Simulation summary

Calculations on NbW3Pt2Al6 (space group R3m) with AM05 yield a density of states within about 0.4 eV of the Fermi energy of 0.365 states/eV per atom.
With DFT-PBEsol, we obtain for a Ti atom occupying a Sc lattice site (TiSc) in ScPtAu (space group I4mm) (20% Ti-doped) a density of states within about 0.4 eV of the Fermi energy of 0.468 states/eV per atom.